Compound & Symmetry & Case & Theory & Remark & Result \\
\hline
ZrCoGe & P6̄2m & double counting: fixed, bands: pbesol, kelvin: 600 & PBEsol+DMFT at 600 K with a fixed double counting, paramagnetic & - & paramagnetic DMFT band gap 0.0 eV; DMFT mass enhancement 1.71; electronic specific heat coefficient γ per formula unit from dynamical mean-field theory 11.7 mJ/(mol K²); largest long-lived local moment along one axis in paramagnetic DMFT 0.53 Bohr magnetons; largest equal-time local moment along one axis in DMFT 1.52 Bohr magnetons \\
Cu7NiAl8S16 & P-4m2 & double counting: fixed, bands: pbesol, kelvin: 600 & PBEsol+DMFT at 600 K with a fixed double counting, paramagnetic & - & paramagnetic DMFT band gap 1.3 eV; largest long-lived local moment along one axis in paramagnetic DMFT 0.91 Bohr magnetons; largest equal-time local moment along one axis in DMFT 1.03 Bohr magnetons \\
Co₄Rh₅Be₃ & P4/mmm & double counting: fixed, bands: r2scan, kelvin: 600 & r2SCAN+DMFT at 600 K with a fixed double counting, paramagnetic & - & paramagnetic DMFT band gap 0.0 eV; largest long-lived local moment along one axis in paramagnetic DMFT 1.01 Bohr magnetons; largest equal-time local moment along one axis in DMFT 1.70 Bohr magnetons \\
La₂MnGa₁₀ & I4/mmm & double counting: fixed, bands: pbesol, kelvin: 600 & PBEsol+DMFT at 600 K with a fixed double counting, paramagnetic & - & paramagnetic DMFT band gap 0.0 eV; largest long-lived local moment along one axis in paramagnetic DMFT 2.47 Bohr magnetons; largest equal-time local moment along one axis in DMFT 2.82 Bohr magnetons \\
VMn₂Co₃B₃ & Pmma & double counting: fixed, bands: r2scan, kelvin: 600 & r2SCAN+DMFT at 600 K with a fixed double counting, paramagnetic & - & paramagnetic DMFT band gap 0.0 eV; long-lived local magnetic moment (DMFT) 1.58 Bohr magnetons; instantaneous local moment (DFT+DMFT) 2.44 Bohr magnetons \\
V4MnCo3 & Im-3m & j: 0.4, double counting: fixed, bands: r2scan, kelvin: 600 & r2SCAN+DMFT at 600 K with J = 0.4 eV and a fixed double counting, paramagnetic & - & paramagnetic DMFT band gap 0.0 eV; DMFT mass enhancement 1.50; electronic specific heat coefficient γ per formula unit from dynamical mean-field theory 69.3 mJ/(mol K²); largest long-lived local moment along one axis in paramagnetic DMFT 0.42 Bohr magnetons; largest equal-time local moment along one axis in DMFT 1.75 Bohr magnetons \\
CoAl₂ & Fm3̄m & - & PBEsol+DMFT at 600 K with a fixed double counting, paramagnetic & - & paramagnetic DMFT band gap 0.0 eV; DMFT mass enhancement 1.22; electronic specific heat coefficient γ per formula unit from dynamical mean-field theory 5.5 mJ/(mol K²); largest equal-time local moment along one axis in DMFT 1.30 Bohr magnetons; largest long-lived local moment along one axis in paramagnetic DMFT 0.12 Bohr magnetons \\
FeNbTe₂ & P3m1 & double counting: fixed, bands: r2scan, kelvin: 600 & r2SCAN+DMFT at 600 K with a fixed double counting, paramagnetic & - & paramagnetic DMFT band gap 0.0 eV; largest long-lived local moment along one axis in paramagnetic DMFT 0.65 Bohr magnetons; largest equal-time local moment along one axis in DMFT 1.80 Bohr magnetons \\
CoPdS₂ & C2 & u: 6.3, double counting: fixed, bands: pbesol, kelvin: 600 & PBEsol+DMFT at 600 K with U = 6.3 eV and a fixed double counting, paramagnetic & - & paramagnetic DMFT band gap 0.0 eV; DMFT mass enhancement 2.07; electronic specific heat coefficient γ per formula unit from dynamical mean-field theory 16.5 mJ/(mol K²); largest long-lived local moment along one axis in paramagnetic DMFT 1.04 Bohr magnetons; largest equal-time local moment along one axis in DMFT 1.77 Bohr magnetons \\
TiNbC₂ & R3̄m & - & r2SCAN+DMFT at 600 K with a fixed double counting, paramagnetic & - & paramagnetic DMFT band gap 0.0 eV; DMFT mass enhancement 1.06; largest equal-time local moment along one axis in DMFT 1.63 Bohr magnetons; largest long-lived local moment along one axis in paramagnetic DMFT 0.06 Bohr magnetons \\
Sr4Tc5O15 & P4/m & double counting: following, bands: r2scan, kelvin: 600 & r2SCAN+DMFT at 600 K, paramagnetic & - & paramagnetic DMFT band gap 0.0 eV; long-lived local magnetic moment (DMFT) 1.88 Bohr magnetons; instantaneous local moment (DFT+DMFT) 2.38 Bohr magnetons \\
Co7Pt & Fm-3m & double counting: fixed, bands: r2scan, kelvin: 600 & r2SCAN+DMFT at 600 K with a fixed double counting, paramagnetic & - & paramagnetic DMFT band gap 0.0 eV; largest long-lived local moment along one axis in paramagnetic DMFT 0.69 Bohr magnetons; largest equal-time local moment along one axis in DMFT 1.59 Bohr magnetons \\
NaBeNi4Al6O18 & P21/m & double counting: following, kelvin: 600 & r2SCAN+DMFT at 600 K, paramagnetic & probably too wide & paramagnetic DMFT band gap 1.8 eV \\
Ti₄Mn₄Al & R3̄ & double counting: fixed, bands: pbesol, kelvin: 600 & PBEsol+DMFT at 600 K with a fixed double counting, paramagnetic & - & paramagnetic DMFT band gap 0.0 eV; DMFT mass enhancement 1.88; electronic specific heat coefficient γ per formula unit from dynamical mean-field theory 79.8 mJ/(mol K²); largest long-lived local moment along one axis in paramagnetic DMFT 1.33 Bohr magnetons; largest equal-time local moment along one axis in DMFT 2.35 Bohr magnetons \\
CoGa₄Al & I4/mcm & - & r2SCAN+DMFT at 600 K with a fixed double counting, paramagnetic & - & paramagnetic DMFT band gap 0.0 eV; DMFT mass enhancement 1.09; electronic specific heat coefficient γ per formula unit from dynamical mean-field theory 6.2 mJ/(mol K²); largest equal-time local moment along one axis in DMFT 1.34 Bohr magnetons; largest long-lived local moment along one axis in paramagnetic DMFT 0.08 Bohr magnetons \\
V11As12 & R-3 & double counting: fixed, kelvin: 600 & PBEsol+DMFT at 600 K with a fixed double counting, paramagnetic & - & paramagnetic DMFT band gap 0.0 eV; DMFT mass enhancement 2.20; electronic specific heat coefficient γ per formula unit from dynamical mean-field theory 136.7 mJ/(mol K²); largest long-lived local moment along one axis in paramagnetic DMFT 1.20 Bohr magnetons; largest equal-time local moment along one axis in DMFT 2.16 Bohr magnetons \\